hybrid DFT (HSE06) predicts that C₁₇H₁₆N₄ (Pc, monoclinic) has a computed band gap of 1.80 eV.